First-principles data

When Ta4CoSi (space group P4/mcc) is calculated with r2SCAN+rVV10, the main component Vzz of the tantalum EFG tensor is 11.59 10²¹ V/m², the EFG asymmetry parameter η at Ta is 0.21, the highest ¹⁸¹Ta NQR frequency is 189.51 MHz and the ¹⁸¹Ta NQCC is 888.36 MHz.

We ran r2SCAN+rVV10 on TaNiPt2 (space group Pmmn) (element: Ta) and found that its main component Vzz of the tantalum EFG tensor is 10.54 10²¹ V/m², its EFG asymmetry parameter η at Ta is 0.10, its ¹⁸¹Ta NQCC is 808.04 MHz and its highest ¹⁸¹Ta NQR frequency is 172.97 MHz.